Calculated properties

MACE-MPA-0 (machine-learned potential) gives PbSnSSe (space group R-3m) (remark: without LO-TO splitting) a highest phonon wavenumber at q = 0 (without LO–TO splitting) of 222 cm⁻¹.
PET-MAD-S 1.6 (machine-learned potential) gives Ra₂SrPo₃ (space group P-3m1) (remark: without LO-TO splitting) a highest phonon wavenumber at q = 0 (without LO–TO splitting) of 134 cm⁻¹.
PET-OMAD-S (machine-learned potential) gives Ta₆WMo₅ (space group Immm) (remark: without LO-TO splitting) a highest phonon wavenumber at q = 0 (without LO–TO splitting) of 226 cm⁻¹.
GGA-PBEsol gives Hf₄CN₃ (space group P-3m1) (remark: without LO-TO splitting) a highest phonon wavenumber at q = 0 (without LO–TO splitting) of 704 cm⁻¹.
MACE-MPA-0 (machine-learned potential) gives La₄N₂O (space group R-3m) (remark: without LO-TO splitting) a highest phonon wavenumber at q = 0 (without LO–TO splitting) of 300 cm⁻¹.
r²SCAN predicts that CrPd₈ (space group I4/mmm) (remark: not the ground state; without LO-TO splitting) has a highest phonon wavenumber at q = 0 (without LO–TO splitting) of 198 cm⁻¹.
GGA-PBEsol predicts that Ta₂WCu (space group P4/mmm) (remark: without LO-TO splitting) has a highest phonon wavenumber at q = 0 (without LO–TO splitting) of 196 cm⁻¹.
PET-MAD-S 1.6 (machine-learned potential) predicts that BaSrF2 (space group R-3m) (remark: without LO-TO splitting) has a highest phonon wavenumber at q = 0 (without LO–TO splitting) of 282 cm⁻¹.
MACE-MPA-0 (machine-learned potential) predicts that CeHg₃ (space group P6₃/mmc) (remark: without LO-TO splitting) has a highest phonon wavenumber at q = 0 (without LO–TO splitting) of 102 cm⁻¹.
GGA-PBEsol gives Sc₄Rh₂CoPd (space group R-3m) (remark: without LO-TO splitting) a highest phonon wavenumber at q = 0 (without LO–TO splitting) of 271 cm⁻¹.
GGA-PBEsol predicts that CaAg₂Se₂ (space group P-3m1) (remark: without LO-TO splitting) has a highest phonon wavenumber at q = 0 (without LO–TO splitting) of 190 cm⁻¹.
SevenNet-l3i5 (machine-learned potential) predicts that lanthanum lutetium oxide (space group P6₃/mmc) (remark: without LO-TO splitting) has a highest phonon wavenumber at q = 0 (without LO–TO splitting) of 570 cm⁻¹.